am-InGaZnO$_4$, In atom (bonded to 5 O at 2.11 to 2.28 Å), non-defective cell, melt-quench realization 8 | r2SCAN with semicore states (remark: such values missed their lab check, which had only other elements; a learned potential made the glass) | C_Q (e²qQ/h) of ¹¹⁵In: 262 MHz